Computed values

crystal & symmetry & method & largest lasting moment of a d shell in the paramagnet [μB] & largest instantaneous moment of a d shell [μB] & mass enhancement of the quasiparticles \\
\hline
Ti$_3$Pt$_5$Ag$_4$ & Cm, No. 8 & PBEsol+DMFT & 0.338 & 1.634 & 1.199 \\